Sc2InYN4 in Cmmm by PET-OMat-S (machine-learned potential) (remark: without LO-TO splitting) -> highest optical phonon frequency at Γ 598 cm^-1
K2Pb2Se3 in C2/m, no. 12 by r2SCAN meta-GGA -> ΔHf -0.92 eV per atom
Ba2SrSnO in P4/mmm, no. 123 by r2SCAN meta-GGA -> minimum optical phonon frequency ω_min at the Γ point (imaginary modes negative) 51.29 cm^-1
TaIr2Ni in P4/mmm, no. 123 by r²SCAN-L -> cell volume per atom 14.3 Å3/atom